We ran r2SCAN ΔSCF on H in an interstitial position (H_i) in MgO (No. 225) (charge -1, atom: Mg with 1 H at 1.76 Å and 6 O at 2.14 to 2.25 Å, 1.8 Å from the defect) (remark: such values missed their lab check, which had only other elements; the frozen core may make Mg's shifts 10 to 20% too large) and found that its Mg 2p core-electron binding energy shift (ΔCEBE) relative to the pristine lattice is -0.43 eV, its initial-state term of ΔE_B(Mg 2p) (defective minus perfect crystal) is -0.36 eV and its final-state contribution to the Mg 2p core-level shift relative to the perfect crystal is -0.07 eV.
We ran a collision-limit estimate on CCSD(T)//PBE0-D3(BJ) on the gas-phase reaction AlHCl2 → AlHCl + Cl (remark: not checked against measurements) and found that its upper limit of log10 k∞ (k∞ in s⁻¹) at 200 °C is -37.1, its upper limit of log10 k∞ (k∞ in s⁻¹) at 300 °C is -27.7 and its upper limit of log10 k∞ (k∞ in s⁻¹) at 400 °C is -21.1.
When the gas-phase dissociation Mo(NtBu)2(OH)⁺ → Mo(NtBu)2⁺ + OH is calculated with ωB97M-V//ωB97X-D3(BJ) (remark: not checked against measurements), the energy of dissociation at 0 K is 3.97 eV.
When polar orthorhombic (Pca21) HfO2 ((011) film at +2% biaxial strain, lowest unconstrained path found for polarization reversal in 32 formula units) is calculated with HSE06 on r2SCAN+rVV10 geometries, the calculated electronic band gap (at the transition state) is 6.09 eV.
When the gas-phase ion-pair formation e⁻ + Nb(NtBu)(NEt2)2 → Nb(NEt2)2⁺ (rearranged) + NtBu⁻ + e⁻ is calculated with B2GP-PLYP-D3(BJ)//ωB97X-D3(BJ) (remark: not checked against measurements), the thermodynamic threshold energy at 0 K is 10.85 eV.
We ran optB88-vdW//r2SCAN+rVV10 on the reaction C2H3O2* + H2 → AcOH + H* at a full inhibitor layer of acetic acid (bound by AcOH + OH* → C2H3O2* + H2O; 5.6 per nm²) on model native oxide of Cu: Cu2O(100), bridging OH coverage 5.6 per nm² (in-plane cell area 1.43 nm²) (remark: r2SCAN+rVV10 missed its lab check on layers' densities and losses; the reference surface relaxed to a lower form) and found that its E(separated products) − E(separated reactants) is 0.66 eV.
When a Mg substitutional (Mg_Au) in Au (No. 225) is calculated with r2SCAN + defect scattering theory (remark: spin-orbit coupling would change it), the Δρ_0/c in the dilute limit is 1.32 μΩ cm per at.%.
We ran ωB97M-V//ωB97X-D3(BJ) on the gas-phase dissociative ionization e⁻ + Mg(NH2)(NEt2) → Mg(NEt2)⁺ (rearranged) + NH2 + 2 e⁻ (remark: not checked against measurements) and found that its thermodynamic threshold energy at 0 K is 10.18 eV.